- LuIn3 (space group Pm-3m): CHGNet 0.3.0 (machine-learned potential) longitudinal sound velocity v_l (polycrystalline) 2.716 km s⁻¹, polycrystalline transverse sound velocity 0.791 km s⁻¹, θ_D^el 92.54 K; vs expt.: Debye temperature = 151 K (single crystal, Grüneisen-Bloch fit to resistivity)
- NiAg2Al5 (space group Pmm2), (001) plane strained biaxially by +2.4%, remaining dimensions unchanged: EAM (force field) (remark: doubtful: it relaxed to a cell whose proportions differ from the given one's by over 8%) energy difference ΔE with respect to the unstrained lattice 13.45 meV per atom, average in-plane stress (tensile positive) 5.124 GPa
- HfV2O6 (space group C222), -2% (100) biaxial strain: GGA-PBE distance from O to its farthest first-shell neighbor 1.943 Å, lattice strain Δd/d_0 of the (100) planes 2.685 %
- MnFeNi6 (space group P4/mmm), (001) plane strained biaxially by -3%, remaining dimensions unchanged: MEAM (force field) energy difference ΔE with respect to the unstrained lattice 27.72 meV per atom, average in-plane stress (tensile positive) -14.18 GPa
- AlBN2 (space group P3m1), -3% (0001) biaxial strain: GGA-PBEsol theoretical minimum direct energy gap 4.299 eV
- L12 lanthanum tristannide, uniaxial strain ∥ [001]: +2.25%: GGA-PBEsol (remark: without LO-TO splitting) maximum zone-center phonon frequency (no LO-TO splitting) 147 1/cm
- tetragonal lead titanium oxide, -2.4% (001) biaxial strain: GGA-PBE (remark: doubtful: it relaxed to a cell whose proportions differ from the given one's by over 8%) energy difference ΔE with respect to the unstrained lattice 8.831 meV per atom, average in-plane stress (tensile positive) -4.255 GPa
- GaPbTe (space group R-3m), -1% (0001) biaxial strain: rev-vdW-DF2 average volume per atom 31.8 Å^3/atom
- Hg2AsF (space group P-6m2), +1.5% biaxial strain in the (0001) plane: GGA-PBE lattice strain Δd/d_0 of the (0001) planes -0.620 %
- NiCu2Al3 (space group P4/mmm): GGA-PBEsol average volume per atom 12.5 Å^3/atom
- HfTaSn2S8, sheet, -0.75% biaxial strain in its plane: PET-OMat-S (machine-learned potential) energy difference ΔE with respect to the unstrained lattice 1.134 meV per atom, mean in-plane 2D stress (positive = tensile) -0.626 N/m
- θ-TaN (space group P-6m2): LDA (VWN) density of states within about 0.2 eV of the Fermi energy 0.038 states/eV per atom
- GaAl3Sb4 (space group R3m): GGA-PBE average volume per atom 30.2 Å^3/atom
- S2MoO9 (space group P-3m1): GGA-PBEsol density ρ 4.071 g/cm^3, nearest-neighbor distance averaged over all atoms 1.655 Å, lattice parameter a 4.897 Å, lattice parameter c 5.972 Å, mean bond length between the S site and its 6 nearest neighbours 1.658 Å
- Ga2O3 (space group R3m): GGA-PBEsol density ρ 6.056 g/cm^3, nearest-neighbor distance averaged over all atoms 1.946 Å, lattice parameter a 3.153 Å, lattice parameter c 17.91 Å, shortest distance between gallium and a neighbouring atom 1.821 Å; vs expt.: Ga2O3 (α, R-3c): density = 6.44 g/cm³ (X-ray density)
- WVSeTe3 (space group P3m1), +1.2% (0001) biaxial strain: rev-vdW-DF2 average volume per atom 24.4 Å^3/atom
- In6AlP7 (space group I-4m2), +4.5% (001) biaxial strain: MACE-MPA-0 (machine-learned potential) average volume per atom 26.5 Å^3/atom
- In2GaAlO6 (space group P-6m2), +0.8% uniaxial strain along [0001]: DFT-LDA (remark: doubtful) direction-averaged hole mass m_h (harmonic mean) 1.882 mₑ
- rocksalt strontium monoxide (space group Fm-3m): GGA-PBEsol conduction-band effective mass 0.50 mₑ; vs expt.: electron mass = 0.77 m_e (polaron, Hall mobility)
- PbSiP2 (space group R3m): PBE+D3(BJ) ΔE_f 0.09 eV atom⁻¹
- Sr2HfGeO6 (space group Fm-3m), at the lattice parameters of Sr2HfSnO6: r²SCAN theoretical minimum direct energy gap 4.029 eV
- IrCo2Ni (space group P4/mmm): GGA-PBEsol density of states within about 0.2 eV of the Fermi energy 1.488 states/eV per atom, Fermi velocity averaged over the Fermi surface 2.586 10⁵ m/s, spin polarization P close to the Fermi level -36.95 %, largest atomic spin magnetic moment 1.671 Bohr magnetons
- PbFCl-type yttrium oxide chloride, +3% (001) biaxial strain: GGA-PBEsol lattice strain Δd/d_0 of the (001) planes -3.614 %
- Cd2ZnTe3 (space group Imm2), uniaxial strain ∥ [001]: -0.75%: MACE-MPA-0 (machine-learned potential) average volume per atom 34.2 Å^3/atom